Computed values

Task: estimate the ωB97M-V/C-PCM//B3LYP-D4 result for the aqueous cleavage of the Ti-O bond of Ti(OH)3-OTi(OH)3 (a cluster model of TiO2) by OH⁻ (2 further explicit waters, etchant at 1 mol/L, hydrolysis) (remark: this method missed its lab check; the metal has fewer neighbors than in many solids, so may react far more easily than its film; the metal may hold too few waters; ωB97M-V's barriers on metals are below measured ones; forms with a further bridge, which can be much lower, were left out).
Answer: Gibbs free energy barrier at 25 °C (largest rise from the reactants or any preceding minimum) 39.9 kJ mol⁻¹ and log10 k (Eyring, per bond, k in s⁻¹, 25 °C, 1 M etchant) 5.8

Task: estimate the LC-ωPBE-D3(BJ)/SMD//B3LYP-D4 result for the HF2⁻-induced splitting of the In–O bond in a water-solvated indium silicate cluster (In(OH)2(H2O)-OSi(OH)3) (3 additional explicit waters, etchant concentration 1 mol L⁻¹, via initial coordination of the entering ligand to the metal, not the lowest route located) (remark: this method missed its lab check; the metal has fewer neighbors than in many solids, so may react far more easily than its film; the metal may hold too few waters; ωB97M-V's barriers on metals are below measured ones; forms with a further bridge, which can be much lower, were left out).
Answer: Gibbs free energy barrier at 25 °C (largest rise from the reactants or any preceding minimum) 37.0 kJ mol⁻¹

Q: What does ωB97M-V/SMD//B3LYP-D4 give for the aqueous cleavage of the Si-O bond of Si(C(CH3)3)(CH3)2-OSiH3 (a cluster model of a silylated oxide or low-k film) by H3PO4 (direct mechanism with no adduct intermediate, 3 additional explicit waters, etchant concentration 1 mol/L) (remark: this method missed its lab check)?
A: The Gibbs free energy barrier at 25 °C (largest rise from the reactants or any preceding minimum) is 127.9 kJ mol⁻¹, the log10 k (Eyring, per bond, k in s⁻¹, 25 °C, 1 M etchant) is -9.6 and the log10 of the dilute-limit bimolecular TST rate constant per bond in M⁻¹ s⁻¹ at 25 °C is -9.6.

Q: What does ωB97M-V/C-PCM//B3LYP-D4 give for the aqueous HF plus H3O⁺ etching step breaking the Si-O bond of Si(C2H5)(CH3)2-OSiH3 (silylated oxide or low-k film cluster model) (3 additional explicit water molecules, 1 M preassociated etchant, direct pathway without adduct formation) (remark: this method missed its lab check)?
A: The Gibbs free energy barrier at 25 °C (largest rise from the reactants or any preceding minimum) is 81.2 kJ mol⁻¹ and the log10(k_Eyring/s⁻¹) per bond at 25 °C with 1 mol/L pre-associated etchant is -1.4.

Task: estimate the PBE0-D3(BJ)/SMD//B3LYP-D4 result for the aqueous cleavage of the Si-F bond of Si(SiH3)3-F (a cluster model of silicon after a halogen's etch) by acid hydrolysis with H3O⁺ (4 further explicit waters, etchant at 1 mol/L, associative path) (remark: this method missed its lab check; rough, as its top isn't a saddle; probably too high, as the hydronium must stay beside the bond).
Answer: Gibbs free energy barrier at 25 °C (largest rise from the reactants or any preceding minimum) 76.9 kJ mol⁻¹ and log10 k (Eyring, per bond, k in s⁻¹, 25 °C, 1 M etchant) -0.7

Task: estimate the DLPNO-CCSD(T)/CBS//B3LYP-D4 plus ωB97M-V/SMD solvation result for Si–O bond cleavage in Si(OSiH3)F2-OSiH3 (a cluster model of SiO2) by HF2⁻ in aqueous solution (2 added explicit waters, c(etchant) = 1 mol/L, along the associative path) (remark: this method missed its lab check).
Answer: Gibbs free energy barrier at 25 °C (largest rise from the reactants or any preceding minimum) 41.4 kJ mol⁻¹ and log10 k (Eyring, per bond, k in s⁻¹, 25 °C, 1 M etchant) 5.5

Q: What does PBE0-D3(BJ)/SMD//B3LYP-D4 give for the aqueous cleavage of the Si-O bond of Si(OH)3-OSi(OH)2F (a cluster model of SiO2) by water (helped by H3PO4) (3 further explicit waters, etchant at 1 mol/L, associative path) (remark: this method missed its lab check)?
A: The Gibbs free energy barrier at 25 °C (largest rise from the reactants or any preceding minimum) is 69.6 kJ mol⁻¹ and the log10 k (Eyring, per bond, k in s⁻¹, 25 °C, 1 M etchant) is 0.6.

Task: estimate the ωB97M-V/SMD//B3LYP-D4 result for the aqueous cleavage of the Si-N bond of Si(SiH3)3-NHSiH3 (a cluster model of silicon-rich nitride) by HF with H3O⁺ (3 additional explicit water molecules, 1 M preassociated etchant, associative pathway) (remark: this method missed its lab check; ωB97M-V's Si-N barriers are far below those from measured etch rates).
Answer: Gibbs free energy barrier at 25 °C (largest rise from the reactants or any preceding minimum) 12.7 kJ mol⁻¹ and log10(k_Eyring/s⁻¹) per bond at 25 °C with 1 mol/L pre-associated etchant 10.6

Q: What does ωB97M-V/SMD//B3LYP-D4 give for aqueous Si–H hydrolysis on silicon with H3PO4 as promoter (cluster model: SiH2(SiH3)-H) (direct mechanism with no adduct intermediate, 3 additional explicit waters, etchant concentration 1 mol/L) (remark: this method missed its lab check)?
A: The Gibbs free energy barrier at 25 °C (largest rise from the reactants or any preceding minimum) is 136.0 kJ mol⁻¹, the log10 k (Eyring, per bond, k in s⁻¹, 25 °C, 1 M etchant) is -11.0 and the log10 of the dilute-limit bimolecular TST rate constant per bond in M⁻¹ s⁻¹ at 25 °C is -11.0.

Task: estimate the r²SCAN-D4/SMD//B3LYP-D4 result for the aqueous cleavage of the Ge-Si bond of Ge(SiH3)(OH)F-SiH3 (a cluster model of SiGe) by HF (3 further explicit waters, etchant at 1 mol/L, an alternative to the lowest path found, associative path) (remark: this method missed its lab check; ωB97M-V's barriers for Ge and SiGe are far above those from measured etch rates).
Answer: Gibbs free energy barrier at 25 °C (largest rise from the reactants or any preceding minimum) 151.8 kJ mol⁻¹

Q: What does r²SCAN-D4/SMD//B3LYP-D4 give for aqueous-phase Hf–N bond scission by F⁻ in the model cluster HfF3-NH2 for the oxidised surface of hafnium nitride (3 additional explicit water molecules, 1 M etchant, pathway in which the metal first binds the incoming group) (remark: this method missed its lab check; the metal has fewer neighbors than in many solids, so may react far more easily than its film; the metal may hold too few waters; ωB97M-V's barriers on metals are below measured ones)?
A: The Gibbs free energy barrier at 25 °C (largest rise from the reactants or any preceding minimum) is 49.1 kJ mol⁻¹ and the log10 k (Eyring, per bond, k in s⁻¹, 25 °C, 1 M etchant) is 4.2.

Q: What does LC-ωPBE-D3(BJ)/SMD//B3LYP-D4 give for the aqueous cleavage of the Si-O bond of Si(OSiH3)(OH)2-OSiH3 (a cluster model of SiO2) by acid hydrolysis with H3O⁺ (no further explicit waters, etchant at 1 mol/L, associative path) (remark: this method missed its lab check; with so few waters the barrier may be far off)?
A: The Gibbs free energy barrier at 25 °C (largest rise from the reactants or any preceding minimum) is 80.5 kJ mol⁻¹ and the log10 k (Eyring, per bond, k in s⁻¹, 25 °C, 1 M etchant) is -1.3.